Simulation summary

Cl on an outer site of N in free-standing monolayer MoSi2N4 | rev-vdW-DF2 (remark: an unsure charge correction; such values missed their lab check) | transition level above valence band (+2/0): -0.59 eV | transition level below conduction band (+2/0): 2.36 eV | transition level relative to the vacuum level (+2/0): -6.17 eV | transition level above valence band (-1/-2): 2.15 eV | transition level below conduction band (-1/-2): -0.38 eV | transition level relative to the vacuum level (-1/-2): -3.43 eV
interstitial H in a stack of orthorhombic Hf0.5Zr0.5O2 between W(001) electrodes with 6.0 more O per nm², 3.1 Å inside the electrode from interface 2, 7.5×10¹³ per cm² | hybrid DFT (HSE06) (remark: one site in one model; only its sign was checked against measurements) | shift of the electron barrier (positive if the effective work function rises): -0.01 eV